Computed values

GeSi2O6 (space group C2), -4.5% biaxial strain in the (001) plane, other dimensions held by DFT (PBEsol) => theoretical band gap E_g 4.82 eV